Simulation summary

According to transition-state theory on r2SCAN+rVV10 (no better than guessing on published processes), the initial uptake of bis(ethylcyclopentadienyl)ruthenium after the inhibitor benzaldehyde (100 Pa; a layer with a one-molecule gap in each cell wherever it stays) on uncovered Ru(0001) compared with a SiOCH surrogate, methylated amorphous SiO₂ carrying 2.8 Si-bound CH₃ and 1.4 OH per nm² (10 Pa precursor partial pressure) (remark: this method missed its lab check on sticking probabilities; first steps on ideal surfaces, not a film's selectivity; one patch of a glass that a learned potential made; the slab may have a lower form; this approach missed its lab check on selectivity; uptake on Ru(0001) may be too high; uptake on SiOCH is rough) has a log10 of the uptake rate on Ru(0001) over that on SiOCH (250 °C) of 18.6 and a log10 of the uptake rate on Ru(0001) over that on SiOCH (350 °C) of 15.6.